Calculated properties

compound  space group  case  functional  remark  result
Pd₆Se₇Cl  #6  far pair  HSE06  doubtful: it includes the strain energy of another functional's geometry  defect–defect interaction energy (negative if attractive) -0.019 eV
W₂Ta₆Nb  #71  -  r²SCAN  -  avg. distance from Ta to its 8 NNs 2.851 Å
CdBe2Se3  Cc  -  MS0  -  hole eff. mass (directional harmonic avg.) 0.461 m₀
MoVTi₆C₄  #160  neutral vacant carbon site (next to 1 Mo, 4 Ti and 1 V), 24-atom cell  r2SCAN+SOC  -  average DOS within approximately ±0.4 eV of the Fermi level 0.730 states/eV per atom
VSiTe  #129  two-dimensional (2D) nanosheet, 2 layers  r2SCAN+D3(BJ)  -  average DOS within approximately ±0.2 eV of the Fermi level 0.563 states/eV per atom
BiIn₂NiPd  #156  -  SCAN+rVV10  -  average DOS within approximately ±0.4 eV of the Fermi level 0.478 states/eV per atom
IrCuS₂  #12  (1 0 0) surface, 17.5 Å film  LDA  -  electron affinity (EA) 3.8 eV
Bi₂AuAg₇In₄Sb₂  #8  -  optB88-vdW  -  average DOS within approximately ±0.4 eV of the Fermi level 0.383 states/eV per atom
Au₅Rh₃Ti  #44  -  PBEsol  -  heat of formation -0.2 eV/atom
PtRh₃  #194  (0001) surface, 8.8 Å film  r²SCAN  -  nearest-neighbor distance averaged over all atoms 2.688 Å; z_max − z_min of the slab's atomic positions 6.697 Å; minimum interatomic distance 2.672 Å
AlGaMgSe₂S₂  #5  -  HSE06  -  Voigt–Reuss–Hill shear modulus 22.49 GPa; E_Hill 57.08 GPa; νH 0.269; longitudinal wave speed cL in a polycrystal 4.556 km/s; polycrystalline shear wave velocity 2.561 km/s; Debye temperature from elastic wave velocities 295.2 K
Cu₄Si  #87  -  r2SCAN-L  doubtful: it includes the strain energy of another functional's geometry  heat of formation 0.0 eV/atom
Pb₃S₂Te  #15  (0 1 0) surface, 19.5 Å film  BLYP  -  ionization energy 4.4 eV
MgCN₂ (magnesium cyanamide)  #166  (112̄0) surface, 9.8 Å film  HSE06  -  electron affinity (EA) 1.5 eV
PdIr₃La₂Si₄  #115  -  r2SCAN-L  -  average DOS within approximately ±0.4 eV of the Fermi level 0.604 states/eV per atom
VO (vanadium monoxide)  #166  (112̄0) surface, 5.3 Å film  r²SCAN  doubtful  ionization energy 2.9 eV